Calculated properties

Formula; Symmetry; System; Theory; Remark; Shortest bond length from O to its first coordination sphere [Å]
CH6N3O4Re; P-1; pressure: 2 GPa; r²SCAN+D3(BJ); doubtful: two programs disagree under rVV10; 1.736